We ran DFT-r2SCAN on interstitial H in Ta5Re3 (space group P4/mmm) and found that its single-atom hydrogen binding energy in the host is -0.01 eV, its ΔV_rel(H_i) is 3.2 Å3 and its change in total magnetic moment of the cell on adding one H atom is 0.00 μB.